wurtzite CdS [P63mc], Ru on Cd's site | r2SCAN+rVV10 with HSE06 band edges (remark: less sure for a partly filled d or f shell) | E(2+/1+) - E_VBM: 0.80 eV | E_CBM - E(2+/1+): 1.43 eV | E(1+/0) - E_VBM: 1.28 eV | E_CBM - E(1+/0): 0.95 eV